DFT results

AuSbTe(001) (space group C2/c), Te termination above Au, from the bulk band edges by r2SCAN+rVV10 -> electron affinity χ 5.18 eV
NaNd2IrO6 (space group P21/c), (001) surface, ending in NdO over NdO, from the bulk band edges by HSE06 (remark: 4f levels left out) -> electron affinity χ 2.68 eV
As7Ga8P(100) (space group F-43m), half a plane of Ga termination above 4 As, from the bulk band edges by HSE06 -> electron affinity χ 3.46 eV
Ag2F7GaNi(011) (space group Imma), F (out of 3 F) termination above F, 2 F, AgNi2Ga, 2 F, F, 3 F and F, from the bulk band edges by r2SCAN+U -> electron affinity χ 5.49 eV
Br5Sn2Tl(001) (space group I4/mcm), half a plane of Tl termination above 2 Br, from the bulk band edges by HSE06 -> electron affinity χ 3.20 eV
RbInS2 (space group C2/c), (001) surface, ending in S over Rb, from the bulk band edges by HSE06 -> electron affinity χ 2.80 eV
SSe2(100) (space group C2), Se termination above S, from the bulk band edges by HSE06 -> electron affinity χ 3.52 eV
La5NO2S4(001) (space group C2/m), half a plane of S termination above S and La, from the bulk band edges by HSE06 -> electron affinity χ 3.68 eV
PtSe2 (space group R-3m), (0001) surface, ending in Se over Pt, Se and Se, from the bulk band edges by HSE06 -> electron affinity χ 4.67 eV
CdCl5Cs3(110) (space group I4/mcm), CsCl2 termination above Cs2Cd2Cl4, from the bulk band edges by HSE06 -> electron affinity χ 1.68 eV
AgInO7P2(100) (space group P21/c), O termination above O and P, from the bulk band edges by r2SCAN -> electron affinity χ 4.25 eV
Br4GaIn(010) (space group P2/c), In termination above 2 Br and 4 Br, from the bulk band edges by HSE06 -> electron affinity χ 2.58 eV
Ag2Cu2O3(101) (space group I41/amd), O termination above Ag3Cu, from the bulk band edges by HSE06 -> electron affinity χ 3.41 eV
tysonite-type BiF3(10-11), F termination above half a plane of F, half a plane of F and Bi, from the bulk band edges by HSE06 -> electron affinity χ 2.39 eV
Ag3AlGa2Se6(103) (space group I-4), 3 Se termination above GaAl2, from the bulk band edges by r2SCAN -> electron affinity χ 4.69 eV
Ba2HfO4 (space group I4/mmm), (001) surface, ending in O over Ba, from the bulk band edges by HSE06 -> electron affinity χ -0.34 eV
Cl13Mo6Na(001) (space group P-1), Cl termination above Cl and Cl, from the bulk band edges by r2SCAN+U+rVV10 -> electron affinity χ 3.91 eV
C18H20Cu2I2N2O4S2(1-11) (space group P-1), half a plane of H2I2 termination above H, from the bulk band edges by HSE06 -> electron affinity χ 4.17 eV
double perovskite Ba2NiO6W(111), half a plane of Ni termination above BaO3, from the bulk band edges by r2SCAN+U -> electron affinity χ 1.25 eV
CFNSSn(011) (space group Pnma), Sn termination above NF, from the bulk band edges by HSE06 -> electron affinity χ 2.24 eV
tetragonal double perovskite Sr2CdWO6 (space group I4/m), (001) surface, ending in half a plane of Sr over O, from the bulk band edges by HSE06 -> electron affinity χ 0.57 eV
AgLa3S7Sn(10-10) (space group P63), S termination above S and La, from the bulk band edges by r2SCAN -> electron affinity χ 3.56 eV
SrGa2O4 (space group P21/c), (10-1) surface, ending in half a plane of Sr over 2 O, from the bulk band edges by r2SCAN -> electron affinity χ 1.87 eV
cubic BaO3Sn(100), SnO2 termination above BaO, from the bulk band edges by r2SCAN -> electron affinity χ 4.44 eV; vs measured: BaO3Sn (Pm-3m): electron affinity = 3.91 eV
pyrite-type S2Zn(110), S termination above Zn (out of Zn2S2) and S, from the bulk band edges by r2SCAN -> electron affinity χ 3.78 eV
AgAlSTe(110) (space group Cc), Ag termination above Te, from the bulk band edges by r2SCAN+rVV10 -> electron affinity χ 3.61 eV
Ba2Ca2Bi2O (space group I4/mmm), (100) surface, ending in Ba2Ca2Bi2O over Ba2Ca2Bi2O, from the bulk band edges by r2SCAN+rVV10 -> electron affinity χ 2.81 eV
Ag2Ga2S3Te(20-1) (space group C2), Ag termination above S, from the bulk band edges by r2SCAN -> electron affinity χ 4.26 eV
F6GaInMn(0001) (space group P312), half a plane of In termination above 3 F, from the bulk band edges by r2SCAN+U -> electron affinity χ 2.50 eV
YCrS3 (space group Pnma), (100) surface, ending in 2 S over Y, from the bulk band edges by HSE06 -> electron affinity χ 5.04 eV
K2Se3Sn(010) (space group P-1), K termination above Se, from the bulk band edges by HSE06 -> electron affinity χ 2.15 eV
CaLu2O4 (space group Pnma), (001) surface, ending in O over O and Ca, from the bulk band edges by r2SCAN -> electron affinity χ 1.74 eV